Computed values

FeAgCsTe2 (space group I-4m2) was studied in r2SCAN+rVV10, where its mean atomic volume equals 31 A^3/atom.

Within r2SCAN meta-GGA, PtNa2H2 (space group I4/mmm) is found to have a formation energy from the elements of -0.4 eV per atom.

Nb3O7 (space group I-4m2) was studied in r2SCAN meta-GGA, where its net spin moment equals 0.0 μB/atom.

Within r2SCAN+D4, (P4S4)(NH3)2 (space group P1) is found to have a formation energy from the elements of -0.2 eV per atom.